DFT results

We ran DFT-r2SCAN on HfFeSn (P-62m) and found that its single-crystal elastic constant C11 is 213 GPa, its single-crystal elastic constant C12 is 92.4 GPa, its single-crystal elastic constant C13 is 87.1 GPa, its single-crystal elastic constant C33 is 166 GPa and its single-crystal elastic constant C44 is 91.2 GPa. When Co21In2B6 (Fm-3m, cubic) is calculated with DFT-r2SCAN, the site-projected magnetic moment of In is -0.05 Bohr magnetons and the site-projected magnetic moment of B is -0.10 Bohr magnetons. We ran r²SCAN+U on BiFePaO5 (C2/c, monoclinic) and found that its magnitude of the Fe spin magnetic moment with spin-orbit coupling is 3.27 Bohr magnetons. When Ba8PdPt2In (P2/m, monoclinic) is calculated with DFT-r2SCAN, the average Bader volume per Ba atom is 43.1 Å³, the average Bader volume per Pd atom is 48.1 Å³, the average Bader volume per Pt atom is 51.0 Å³ and the average Bader volume per In atom is 78.2 Å³. We ran DFT-r2SCAN on AmBO3 (Pnma) and found that its m*h,∥c is 38 mₑ and its b-axis hole mass mh,b is 42 mₑ. We ran DFT-r2SCAN on Zr3IrAu2Al3 (P-62m, hexagonal) and found that its single-crystal elastic constant C11 is 233 GPa, its single-crystal elastic constant C12 is 98.9 GPa, its single-crystal elastic constant C13 is 122 GPa, its single-crystal elastic constant C33 is 230 GPa and its single-crystal elastic constant C44 is 99.3 GPa. We ran DFT-r2SCAN on Sc2ZnAl3 (P63/mmc, hexagonal) and found that its intensity reflection coefficient at 450 nm is 54 %, its intensity reflection coefficient at 550 nm is 54 %, its intensity reflection coefficient at 633 nm is 56 % and its intensity reflection coefficient at 650 nm is 57 %. We ran r²SCAN with spin–orbit coupling on KNa2AgO2 (Pnnm, orthorhombic) and found that its valence-band spin splitting is 0.00 meV, its α (VB spin splitting) is 0.00 eV Å, its conduction band spin-splitting energy is 0.00 meV and its conduction band spin splitting parameter αc is 0.00 eV Å.